Simulation summary

dielectric-dependent PBE0 run on amorphous Si0.7Zn0.3O1.7 on 3C-SiC (remark: a learned potential made the glass; this method failed its lab check) finished: calculated Eg (insulator) = 7.600 eV